DFT (r2SCAN) predicts that the point defect V_F⁰ in a sheet of SrBiTe₂F (20-atom simulation cell) (remark: doubtful) has a workfunction of 3.92 eV.